{"compound": "polar orthorhombic (Pca21) HfO2 with Mg on 3.12% of the cation sites and compensating vacancies on 1.56% of the O sites", "system": "clamped to the polar phase's (111) plane at -3% biaxial strain, in its own lowest orientation, one quasi-random Hf31MgO63 cell", "method": "r2SCAN+rVV10", "ECN(Mg)": 5.5, "average bond length of Mg [angstrom]": 2.066, "ECN(Hf)": 6.7, "average bond length of Hf [angstrom]": 2.107, "ECN(O)": 3.4, "average bond length of O [angstrom]": 2.105}
{"compound": "tetragonal (P42/nmc) Hf₀.₅Zr₀.₅O₂:Mg with Mg at a cation-site fraction of 3.12% and compensating V_O at an O-site fraction of 1.56%", "system": "in-plane cell vectors of the polar phase's (001) plane scaled by +1% biaxial strain, own orientation of lowest energy, one special quasi-random Zr₁₆Hf₁₅MgO₆₃ cell", "method": "r2SCAN+rVV10", "remark": "the tetragonal cell is distorted, and is tetragonal only on average", "ECN(Mg)": 4.5, "average bond length of Mg [angstrom]": 2.060, "ECN(Hf)": 6.3, "average bond length of Hf [angstrom]": 2.126, "ECN(Zr)": 6.3, "average bond length of Zr [angstrom]": 2.145}
{"compound": "monoclinic (P21/c) ZrO2 with Mg on 3.12% of the cation sites and compensating vacancies on 1.56% of the O sites", "system": "clamped to the polar phase's (001) plane at -3% biaxial strain, in its own lowest orientation, one quasi-random Zr31MgO63 cell", "method": "r2SCAN+rVV10", "ECN(Mg)": 5.7, "average bond length of Mg [angstrom]": 2.082, "ECN(Zr)": 6.5, "average bond length of Zr [angstrom]": 2.111, "ECN(O)": 3.4, "average bond length of O [angstrom]": 2.110}